DFT results

[harmonic transition-state theory on rev-vdW-DF2] the reaction CHCCHCHC* → CCHCHC* + CH* on Ir(111) (remark: this method missed its lab check on barriers; no saddle, as the path falls straight to the products): log10(kf/s⁻¹) at 200 °C = 3.3, log10(kf/s⁻¹) at 300 °C = 4.9, log10(kf/s⁻¹) at 400 °C = 6.1, log10 kb (s⁻¹ per site, unit coverages) at 300 °C = 0.8
[harmonic transition-state theory on RPBE//rev-vdW-DF2] reaction Ru(acac)2(CO)2* → Ru(acac)2(CO)* + CO* on Ru(0001) precovered with 5.7 NH per nm², 1.59 nm² cell, acac: acetylacetonate (remark: may be too fast, as any rise to the separated fragments isn't counted; the reactant is unbound in this method, so this means little): log10(kf/s⁻¹) at 200 °C = 10.6, log10(kf/s⁻¹) at 300 °C = 10.9, log10(kf/s⁻¹) at 400 °C = 11.1
[harmonic transition-state theory on optB88-vdW//rev-vdW-DF2] reaction MoO2Cl2* + SiH3* → MoO2Cl* + SiH3Cl* on Mo/Si-terminated tetragonal MoSi2(110) (remark: the same calculation in rev-vdW-DF2 missed its lab check on barriers): base-10 logarithm of the per-site forward rate constant in s⁻¹ at 200 °C and unit coverages = 5.8, base-10 logarithm of the per-site forward rate constant in s⁻¹ at 300 °C and unit coverages = 7.2, base-10 logarithm of the per-site forward rate constant in s⁻¹ at 400 °C and unit coverages = 8.2, log10 kb (s⁻¹ per site, unit coverages) at 300 °C = 8.2
[harmonic transition-state theory on r2SCAN+rVV10//rev-vdW-DF2] CH3CH* → CH3* + CH* on Si-terminated TaSi2(10-12) (remark: the same calculation in rev-vdW-DF2 missed its lab check on barriers): log10(kf/s⁻¹) at 200 °C = -4.9, log10(kf/s⁻¹) at 300 °C = -1.7, log10(kf/s⁻¹) at 400 °C = 0.6, log10 kb (s⁻¹ per site, unit coverages) at 300 °C = -7.6
[harmonic transition-state theory on rev-vdW-DF2] BH2F* dissociation to BH2* + F* at the (211) surface of rhodium (remark: this method missed its lab check on barriers; only an estimate, as no saddle converged): log10(kf/s⁻¹) at 200 °C = -9.4, log10(kf/s⁻¹) at 300 °C = -5.5, log10(kf/s⁻¹) at 400 °C = -2.7, log10 kb (s⁻¹ per site, unit coverages) at 300 °C = -1.5, common logarithm of the reaction probability per molecule striking the surface from the gas at 300 °C = -3.3
[harmonic transition-state theory on optB88-vdW//rev-vdW-DF2] the reaction NHN* → N2* + H* on Cu(111) (remark: the same calculation in rev-vdW-DF2 missed its lab check on barriers; the saddle is mainly another motion than the bond's breaking): log10(kf/s⁻¹) at 200 °C = 9.4, log10(kf/s⁻¹) at 300 °C = 10.2, log10(kf/s⁻¹) at 400 °C = 10.7, log10 kb (s⁻¹ per site, unit coverages) at 300 °C = -6.5
[harmonic transition-state theory on r2SCAN+rVV10//rev-vdW-DF2] the reaction SiH4* → SiH3* + H* on Mo(110) precovered with 3.6 Br per nm², 1.12 nm² cell (remark: the same calculation in rev-vdW-DF2 missed its lab check on clean surfaces' barriers; an adsorbed state may be short-lived; it may split as it lands): log10(kf/s⁻¹) at 200 °C = 12.3, log10(kf/s⁻¹) at 300 °C = 12.4, log10(kf/s⁻¹) at 400 °C = 12.5
[harmonic transition-state theory on rev-vdW-DF2] reaction Al(CH3CH(CH2)CH3)2(acac)* → Al(CH3CH(CH2)CH3)2* + acac* on Al-terminated θ-CuAl2(001), acac: acetylacetonate (remark: this method missed its lab check on barriers; DFT didn't follow the whole path): log10(kf/s⁻¹) at 200 °C = -2.0, log10(kf/s⁻¹) at 300 °C = 0.9, log10(kf/s⁻¹) at 400 °C = 3.0, common logarithm of the reaction probability per molecule striking the surface from the gas at 300 °C = -2.4
[harmonic transition-state theory on rev-vdW-DF2] COH* → OH* + C* on Al/Ni-terminated NiAl(110) (remark: this method missed its lab check on barriers): log10(kf/s⁻¹) at 200 °C = 9.3, log10(kf/s⁻¹) at 300 °C = 9.9, log10(kf/s⁻¹) at 400 °C = 10.3, log10 kb (s⁻¹ per site, unit coverages) at 300 °C = 1.6
[harmonic transition-state theory on r2SCAN+rVV10//rev-vdW-DF2] reaction CCCCC* → CCC* + C2* on Ni-terminated δ-Ni2Si(100) (axes b < a < c) (remark: the same calculation in rev-vdW-DF2 missed its lab check on barriers; the surface itself rearranges): log10(kf/s⁻¹) at 200 °C = -3.5, log10(kf/s⁻¹) at 300 °C = -0.8, log10(kf/s⁻¹) at 400 °C = 1.2, log10 kb (s⁻¹ per site, unit coverages) at 300 °C = 1.5
[harmonic transition-state theory on optB88-vdW//rev-vdW-DF2] reaction H2* → 2 H* on Al/Sc-terminated Al3Sc(111) precovered with 10.3 H per nm², surface cell area 1.16 nm² (remark: the same calculation in rev-vdW-DF2 missed its lab check on clean surfaces' barriers): log10(kf/s⁻¹) at 200 °C = 5.7, log10(kf/s⁻¹) at 300 °C = 6.9, log10(kf/s⁻¹) at 400 °C = 7.7, log10 kb (s⁻¹ per site, unit coverages) at 300 °C = 5.5, log10 of the reactive uptake coefficient at 300 °C, excluding site blocking by the layer = -6.7
[harmonic transition-state theory on rev-vdW-DF2] reaction SiCH3* + H* → CH4* + Si* on Ni/Si-terminated NiSi(111) (remark: this method missed its lab check on barriers): base-10 logarithm of the per-site forward rate constant in s⁻¹ at 200 °C and unit coverages = -10.1, base-10 logarithm of the per-site forward rate constant in s⁻¹ at 300 °C and unit coverages = -6.1, base-10 logarithm of the per-site forward rate constant in s⁻¹ at 400 °C and unit coverages = -3.3, log10 kb (s⁻¹ per site, unit coverages) at 300 °C = -2.6